Th5Sc2Ir3 [P4/mbm]; r²SCAN; volume 26.6 Å^3/atom
BaPt [P63/mmc]; phonons alone in PBEsol, at 300 K, with spin-orbit coupling; phonon contribution to the electrical resistivity at 300 K, including spin-orbit effects 40.08 μΩ-cm; electron mean free path λ at 300 K (with SOC) 16.6 nm